Simulation summary

crystal; space group; case; theory; remark; result
orthorhombic KLaC2O6; Pmn21; -; SevenNet-0 (machine-learned potential); -; atomic volume 14.3 Å³/atom
hexagonal WMoSe2Te2; P-6m2; V_Se^0, 24-atom supercell, referenced to the pure elements; PET-MAD-S 1.6 (machine-learned potential); doubtful: it includes the strain energy of another functional's geometry; formation enthalpy 3.98 eV
ZrTi3VN5; I4mm; (110) surface, 6.5 Å film; HSE03; doubtful: this k-mesh is coarse for a metal; vacuum work function 2.75 eV
monoclinic Sc2InGaAl2N6; C2; -; PET-OMat-S (machine-learned potential); -; "polycrystalline shear modulus in the Voigt-Reuss-Hill approximation 104.5 GPa; E_VRH 265.0 GPa; highest Γ-point phonon frequency of the simulation cell 669.5 cm⁻¹; excess enthalpy over a mechanical mixture of Imm2 ScInAlN3 and Imm2 ScGaAlN3 9.199 meV atom⁻¹"